B2H6 on Ge(100)-(2×1) with each dimer atom capped by a single H, non-dissociative adsorption, θ = 0.78 nm⁻² | r2SCAN+rVV10 | d_min(B_ads···H_surf), nonbonded 2.89 angstrom | largest change in B-H bond length on adsorption 0.004 angstrom
m-HfO2 (-111) slab in vacuum (P21/c, 6 cation layers), bare, doped with 1 Si for Hf per 44 Å² cell, dopants in the middle layers | r2SCAN+rVV10 (remark: not checked against measurements) | reaction energy for Si doping from alpha-cristobalite, expelling monoclinic-phase HfO2 2.142 eV per Si | vacuum-level step change abs(ΔE_vac(doped) − ΔE_vac(undoped)) 0.08 eV